Simulation summary

## La$_4$Zn$_5$P (#10)
r²SCAN results
calculated density: 6.17 g/cm³
ΔE vs. competing phases: 46 meV per atom
E$_{coh}$ per atom: 3.27 eV/atom
DOS at the Fermi level: 0.79 per eV per atom

## MnCo$_2$CuInSi (#129)
r²SCAN results
calculated density: 7.76 g/cm³
ΔE vs. competing phases: 223 meV per atom
E$_{coh}$ per atom: 4.06 eV/atom
DOS at the Fermi level: 0.42 per eV per atom

## Ba$_4$CoS$_5$ (#26)
r²SCAN results
calculated density: 4.35 g/cm³
ΔE vs. competing phases: 24 meV per atom
E$_{coh}$ per atom: 4.79 eV/atom

## Ti4O5 (I4/m)
r²SCAN results
calculated density: 5.00 g/cm³
ΔE vs. competing phases: 56 meV per atom
E$_{coh}$ per atom: 6.61 eV/atom
DOS at the Fermi level: 0.39 per eV per atom